[r2SCAN meta-GGA] Ti₅W₃In₂ (#65): net magnetization = 0.00 Bohr magnetons per atom
[r2SCAN meta-GGA] Fr₃(TeO₃)At(01-11) surface (#143): E_surf = 0.10 J m-2
[r2SCAN meta-GGA] Ni₃CuAl₄(111) surface (#123), no spin: work function Φ = 4.70 eV
[r2SCAN meta-GGA] VFe₂B₄ (#71): cell volume per atom = 8.0 Å^3/atom
[r2SCAN meta-GGA] LiPd₂H₄ (#227): formation enthalpy = -0.19 eV atom⁻¹
[r2SCAN meta-GGA] FeAgAl₂ (#123): crystal density = 6.46 g/cm³, decomposition energy ΔE_d (compound minus competing phases) = 41 meV atom⁻¹, cohesive energy E_c = 3.83 eV atom⁻¹, N(E_F) = 0.30 per eV per atom
[r²SCAN+rVV10] Zn2SnSbAsTe (P3m1), (11-20) surface: E_surf = 0.54 J m-2
[BEEF-vdW against the same mixture relaxed again] NbRuWTe₆ (#2), compare: mixture: E(compound) − E(competing-phase mixture) in BEEF-vdW = -2 meV atom⁻¹
[r2SCAN meta-GGA] TiNb3Fe4Al16 (P4/mmm): formation enthalpy = -0.37 eV atom⁻¹
[r2SCAN meta-GGA] CdAl₂GeP₄ (#82): elastic shear modulus = 45 GPa, modulus of elasticity = 115 GPa
[DD-r²SCANH with spin-orbit coupling] Y₂Pd₂O₇ (#227): calculated VBM–CBM gap = 2.47 eV
[r2SCAN meta-GGA] Al2C (R-3m), no spin: cell volume per atom = 13.2 Å^3/atom
[r2SCAN meta-GGA] Co4Ni7Zn (P4/mmm): formation enthalpy = -0.04 eV atom⁻¹
[r²SCAN+rVV10] In₂SnTe (#122): crystal density = 5.49 g/cm³, decomposition energy ΔE_d (compound minus competing phases) = 19 meV atom⁻¹, cohesive energy E_c = 2.99 eV atom⁻¹
[r2SCAN meta-GGA] ScNbN₂ (#194), no spin: cell volume per atom = 10.8 Å^3/atom
[r²SCAN+U] ZnFeO(PO₄) (#15): energy of the lowest non-altermagnetic order relative to the lowest altermagnetic order = -3.3 meV per magnetic atom